Computed values

The reaction SiMe3(NEt2) → SiMe3* + NEt2* (SiMe3(NEt2) = (diethylamino)trimethylsilane) on a-HfO<sub>2</sub> slab with 6.7 surface OH per nm² (A = 1.19 nm² per cell) was studied in r2SCAN+rVV10 (remark: one patch of a glass that a learned potential made), where its atoms-in-molecules (AIM) charge of the reacting Hf atom at the transition state equals 2.73 e, its atoms-in-molecules (AIM) charge of the reacting O atom at the transition state equals -1.43 e, its atoms-in-molecules (AIM) charge of the reacting Si atom at the transition state equals 2.96 e and its atoms-in-molecules (AIM) charge of the reacting N atom at the transition state equals -1.23 e.